H-terminated Si₀.₅Ge₀.₅(100)-(2×1), one H per dimer atom, with added O at 3.3 nm⁻², recoil ejection of SiH from the surface, single trajectory, 15.58 eV kick to the whole SiH group along the outward normal (1 Si-Ge and 2 Si-O surface bonds, Si 1.36 Å below the topmost atom), 1.22 nm² surface cell at 0 K by r2SCAN molecular dynamics → SiH height at 66.25 fs relative to its initial position 3.52 Å, SiH height at 86.55 fs relative to its initial position 4.00 Å